compound  symmetry  system  theory  remark  result
Si36N22C28H54 model of a-SiCN:H at 39 at% H  -  one CO2 molecule  r²SCAN+rVV10  not checked against measurements; the glass is a bond-switching model; for the intact gas, which may also react with the glass; in some cells the top is approximate, as no saddle converged  median E_a for permeation (highest transition state on the easiest route through the glass vs. the free gas, n = 5 cells) 0.18 eV; permeation activation energy E_P including zero-point energy (highest point of the easiest path across the glass, gas-phase reference, 5-cell median) 0.21 eV; median diffusion barrier over 5 cells (highest point on the lowest-barrier path through the glass, relative to the lowest-energy site) 0.65 eV; diffusion barrier including zero-point energy, from the lowest-energy site to the top of the easiest path through the glass (median over 5 cells) 0.65 eV
Cl_i in a-Ga-Zn-O (Ga:Zn = 1:1)  -  form at this site for q = -1: chloride ion, bonds: Cl–Zn 2.19 Å and Cl–Zn 2.84 Å, E_C − E_F = 0 eV, reference: ½Cl2  HISS  a learned potential made the glass; not checked against measurements; one site in one model; includes a lasting rearrangement of the glass  defect formation energy, q = -1 -2.47 eV
zinc-blende GaAs  F-43m  B on Ga's site next to a vacancy of As, in its lowest form at each charge  r2SCAN  -  min eig(P_ij), elastic dipole tensor, q = +3, E_F − E_VBM = 0 (positive for expansion) 1.5 eV; elastic dipole tensor, middle principal component, q = +3, E_F at VBM, positive if the defect expands the lattice 1.5 eV; largest eigenvalue of the defect force-dipole tensor at charge +3, with the Fermi level at the valence band edge (positive when the defect expands the lattice) 8.1 eV
reaction As(NCO)3(g) → As(NCO)2(g) + NCO(g)  -  -  r²SCAN-D4//ωB97X-D3(BJ)  not checked against measurements  bond dissociation energy (BDE) at 0 K 3.15 eV
amorphous phase of HfAl2O5  -  reaction Hf-O + HF → Hf-F + H-O of one molecule with one Hf-O bond, one typical bond, r = 2.12 Å, θ(Hf–O–Hf) = 90°/95° to it, nearest neighbors of attacked Hf: 8 O, of leaving O: 3 Hf  r²SCAN+rVV10  this method missed its lab check on reaction energies; a learned potential made the glass; other bonds change too; the search is unsure in glasses with a metal; the molecule falls apart with no barrier  reaction free energy ΔG (T = 25 °C, p = 1 bar for each gas) 0.09 eV; reaction free energy ΔG (T = 400 °C, p = 1 bar for each gas) 0.71 eV; reaction free energy ΔG (T = 900 °C, p = 1 bar for each gas) 1.51 eV
Ru  P63/mmc, #194  interstitial C-C pair, 96-site supercell, pair separation 3.51 Å, 1 common host neighbor, each C coordinated by 6 Ru  r2SCAN  -  change in relaxation volume upon pair formation 0.2 Å3; maximum host-atom displacement 0.13 Å; q_Bader(C) -0.84 e; closest C-Ru contact 1.98 Å
sinoite (Si2N2O)  -  silicon-site boron neighboring antisite nitrogen on the oxygen sublattice, q = +2  r2SCAN  such values missed their lab check; the ground state's spin is unsure  N 1s binding energy shift from the defect-free crystal in the initial-state approximation, for one atom 3.5 Å from the defect centre (lower value of 2 site types at this distance) 1.93 eV; initial-state N 1s core-level binding energy shift relative to the pristine crystal for an atom 3.5 Å from the defect center (higher value of 2 inequivalent site types at that distance) 2.01 eV; initial-state shift in N 1s core-electron binding energy (ΔCEBE) from its perfect-crystal value, for a single atom 3.8 Å from the defect center 2.11 eV
polar orthorhombic ZrO2  -  zirconium-site hafnium  DD-RSH-CAM  -  lowest stable defect charge state 0.00 e
amorphous WO3 slab with a surface OH density of 4.1 per nm², modeling the native oxide on tungsten  -  reaction [C2H3O2]* + Hf(NMe2)4 → NMe2* + [C2H3O2]Hf(NMe2)3 (Hf(NMe2)4 = tetrakis(dimethylamido)hafnium) at a full inhibitor layer of acetic acid (bound by AcOH + OH* → C2H3O2* + H2O; 3.4 per nm²), A = 1.46 nm² per cell  HSE06-D3(BJ)//r²SCAN+rVV10  not checked against measurements; from a constrained structure, not a true saddle; its electronic state is in doubt; may be too low, as electrons probably enter the slab's coarsely sampled conduction band; one patch of a glass that a learned potential made  apparent activation energy relative to the separated reactants 0.29 eV; activation barrier from the adsorbed state 1.61 eV
a-InGaZnO4 (low density, 5.53 g/cc)  -  Zn atom (bonded to 4 O at 1.86 to 2.06 Å), pristine structure from quench run 3  HSE06 on r²SCAN geometries  such values missed their lab check; a learned potential made the glass  electric quadrupole interaction constant C_Q(⁶⁷Zn) -29.2 MHz
In-Ga-Zn oxide (amorphous, 2:3:1 metal atomic ratio)  -  O atom (bonded to 1 In, 2 Ga and 1 Zn; to 1 In, 1 Ga and 1 Zn without the defect; 3.50 Å from the defect) at an O vacancy holding one H (charge +1; as H on metal; the missing O was bonded to 1 In, 2 Ga and 1 Zn; nearest metals Ga at 2.0 Å, Ga at 2.2 Å, Zn at 2.2 Å, In at 2.6 Å and Ga at 2.9 Å)  LAK on r²SCAN geometries  such values missed their lab check; a learned potential made the glass; includes a lasting rearrangement of the glass; the sign means little, as η is near 1  ¹⁷O QCC (C_Q) -2.50 MHz
amorphous In-Ga oxide (In:Ga = 1:5)  -  O atom (bonded to 3 Ga; 3.67 Å from the defect) at an O vacancy holding one H (charge -1; as H on metal; the missing O was bonded to 3 Ga; nearest metals Ga at 1.8 Å, Ga at 1.9 Å, Ga at 2.2 Å, Ga at 3.3 Å and Ga at 3.9 Å)  r2SCAN  not checked against measurements; a learned potential made the glass; metals trap two of the electrons, and in HSE06 such forms are almost never as stable as charge +1; without the cell's charged background, about 0.2 eV higher per unit of positive charge; with the core hole its sign may differ  ΔE_B(O 1s, initial state) with respect to the pristine-film O average 0.98 eV; initial-state ΔBE(O 1s) vs. the same atom without the defect -0.03 eV